Calculated properties

Within optB88-vdW, a zinc dopant on a copper site in Cu2CdSnSe2Te2 [Fmm2] (substitution level 1/8) is found to have a N(E) within ~0.4 eV of E_F of 0.214 states/eV per atom.